First-principles data

FeEuNaH6 [F-43m] was studied in DFT (r2SCAN), where its mean Bader basin volume (Na) equals 8.6 Å³, its mean Bader basin volume (Eu) equals 18.5 Å³, its mean Bader basin volume (Fe) equals 10.8 Å³ and its mean Bader basin volume (H) equals 8.6 Å³.

Within DFT (r2SCAN), Sc5NiAu4 [P4/mmm] is found to have a mean Bader basin volume (Sc) of 11.0 Å³, a mean Bader basin volume (Ni) of 22.0 Å³ and a mean Bader basin volume (Au) of 27.4 Å³.

Ni2Zr3Ge4 [C2/m] was studied in DFT (r2SCAN), where its mean Bader basin volume (Zr) equals 14.7 Å³, its mean Bader basin volume (Ni) equals 13.3 Å³ and its mean Bader basin volume (Ge) equals 19.3 Å³.

AgYF4 [P4/mmm] was studied in DFT (r2SCAN), where its mean Bader basin volume (Ag) equals 19.2 Å³, its mean Bader basin volume (Y) equals 12.0 Å³ and its mean Bader basin volume (F) equals 13.5 Å³.

Within DFT (r2SCAN), MgY3C [Pm-3m] is found to have a mean Bader basin volume (Y) of 20.5 Å³, a mean Bader basin volume (Mg) of 41.0 Å³ and a mean Bader basin volume (C) of 21.9 Å³.

Within DFT (r2SCAN), AuZr3P [Cmcm] is found to have a mean Bader basin volume (Zr) of 16.5 Å³, a mean Bader basin volume (Au) of 30.2 Å³ and a mean Bader basin volume (P) of 23.4 Å³.

CdRa2Sb2 [Ibam] was studied in r2SCAN+rVV10, where its mean Bader basin volume (Ra) equals 36.1 Å³, its mean Bader basin volume (Cd) equals 22.6 Å³ and its mean Bader basin volume (Sb) equals 52.9 Å³.

Na2AcPuSe4 [P2/m] was studied in r2SCAN+rVV10, where its mean Bader basin volume (Na) equals 9.9 Å³, its mean Bader basin volume (Ac) equals 25.2 Å³, its mean Bader basin volume (Pu) equals 22.1 Å³ and its mean Bader basin volume (Se) equals 39.7 Å³.

Cu5SrP2 [Immm] was studied in DFT (r2SCAN), where its mean Bader basin volume (Sr) equals 17.0 Å³, its mean Bader basin volume (Cu) equals 13.4 Å³ and its mean Bader basin volume (P) equals 17.9 Å³.

Within DFT (r2SCAN), ScMn2Tl3Se6 [C2/m] is found to have a mean Bader basin volume (Tl) of 28.3 Å³, a mean Bader basin volume (Mn) of 11.9 Å³, a mean Bader basin volume (Sc) of 10.9 Å³ and a mean Bader basin volume (Se) of 29.4 Å³.

Sr5P4 [Cmce] was studied in r2SCAN+rVV10, where its mean Bader basin volume (Sr) equals 20.1 Å³ and its mean Bader basin volume (P) equals 36.9 Å³.

Within DFT (r2SCAN), CaPtAl11 [C2/m] is found to have a mean Bader basin volume (Ca) of 14.0 Å³, a mean Bader basin volume (Pt) of 35.0 Å³ and a mean Bader basin volume (Al) of 15.8 Å³.

Within DFT (r2SCAN), Nb2Ta [I4/mmm] is found to have a mean Bader basin volume (Ta) of 19.0 Å³ and a mean Bader basin volume (Nb) of 17.5 Å³.

CsAgAl2Br8 [P-3] was studied in r2SCAN+rVV10, where its mean Bader basin volume (Cs) equals 38.9 Å³, its mean Bader basin volume (Ag) equals 20.1 Å³, its mean Bader basin volume (Al) equals 5.4 Å³ and its mean Bader basin volume (Br) equals 38.4 Å³.

CH2N6O2 [P-1] was studied in r2SCAN+rVV10, where its mean Bader basin volume (C) equals 4.6 Å³, its mean Bader basin volume (H) equals 2.5 Å³, its mean Bader basin volume (O) equals 15.1 Å³ and its mean Bader basin volume (N) equals 12.9 Å³.

InMnLiCl4 [P21/m] was studied in r2SCAN+U+rVV10, where its mean Bader basin volume (Li) equals 3.5 Å³, its mean Bader basin volume (Mn) equals 12.2 Å³, its mean Bader basin volume (In) equals 31.2 Å³ and its mean Bader basin volume (Cl) equals 30.0 Å³.